Crystal, Symmetry, Case, Method, Remark, Result, lab value
AlN, F-43m, temperature: 300, Boltzmann equation in r2SCAN, -, "average κL at 300 K (BTE, r2SCAN) 312.63 W m⁻¹ K⁻¹; minimum over directions of the r2SCAN lattice thermal conductivity (LTC) at 300 K 313 W m⁻¹ K⁻¹; lattice thermal conductivity anisotropy ratio κ_max/κ_min at 300 K (BTE, r2SCAN) 1.00; r2SCAN BTE mode-averaged phonon linewidth normalized by frequency at 300 K 0.20 %; off-diagonal fraction κOD/κL at 300 K (BTE, r2SCAN) 1.00 %", "AlN (2H, P63mc): thermal conductivity = 2.85 W/(cm K)"
Mg₄W₂O₉, No. 15, -, harmonic phonons in HSE06 (with PBEsol+U's Born charges), -, HSE06-calculated single-axis √⟨u²⟩ of Mg at T = 298 K 0.075 Å; average vibrational frequency of Mg (HSE06) 316 cm-1, -
WRe₉Ru₂Os₃, No. 189, -, r2SCAN, -, net spin moment 0.0 μ_B/atom, -
YAg₃Se₃, No. 148, -, HSEsol, -, calculated direct gap Eg^dir 1.55 eV; mass density 6.72 g/cm^3; ΔE vs. competing phases 12 meV per atom, -
Sn₄O₃F₂, No. 146, -, "HSE06, on the structure from r2SCAN+rVV10", -, high-frequency dielectric constant (HSE06) 5.60, -
Li2SiS3, Cmc21, -, time-dependent r2SCAN, -, position of the main maximum of −Im(1/ε) in TD-DFT 18.5 eV, -
CsCuF₃, No. 140, -, r2SCAN+U, -, maximum local magnetic moment 0.76 μ_B; saturation magnetization 0.00 T; energy gain of the FM state over the most stable alternative spin configuration -45 meV per magnetic atom, -
SnV₃O₈, No. 1, -, r2SCAN+U, without scattering by spins, "r2SCAN+U phonon thermal conductivity in the a direction at 300 K from Boltzmann transport theory 10.71 W m⁻¹ K⁻¹; lattice contribution to the thermal conductivity along b at 300 K (Peierls–Boltzmann equation, r2SCAN with a Hubbard U correction) 11.25 W m⁻¹ K⁻¹; κL along c at 300 K (r2SCAN+U, phonon BTE) 8.47 W m⁻¹ K⁻¹; r2SCAN+U Boltzmann-transport lattice thermal conductivity κl along the highest-κ direction at 300 K 11.32 W m⁻¹ K⁻¹; average κL at 300 K without isotope scattering (r2SCAN+U, phonon BTE) 10.25 W m⁻¹ K⁻¹", -
TlCu3In6SiTe13, P1, (011) surface, r2SCAN+rVV10, may be polar, specific surface energy 0.5 J/m², -
CaGa₂AlON₃, No. 186, -, Slack's formula on r2SCAN's elastic constants, -, phonon thermal conductivity at T = 300 K (Slack model) 17.7 W m⁻¹ K⁻¹, -
BaPbHf₂Se₂S₄, No. 31, -, "HSEsol, of the electrons alone, at long wavelengths", -, real part of the refractive index 2.992; birefringence Δn 0.026, -
Cs2SnTe4, C2, (010) surface, r2SCAN+rVV10, may be polar, specific surface energy 0.3 J/m², -
AgGaS₂, No. 26, (120) surface plane, r2SCAN, -, specific surface energy 0.4 J/m², -
Sc3Zr2N5, I4/mmm, spin-orbit: if heavy, r2SCAN, -, "300 K resistivity of 8-nm-wide square nanowires from r2SCAN, corrected for spin-orbit interaction where applicable 25.0 uOhm cm", -
Ba2Bi2O, Pccm, -, r2SCAN, -, heat of formation -1.4 eV atom⁻¹, -
CsInO₂, No. 61, -, r2SCAN+rVV10, -, rigidity modulus 18 GPa; modulus of elasticity in tension 49 GPa, -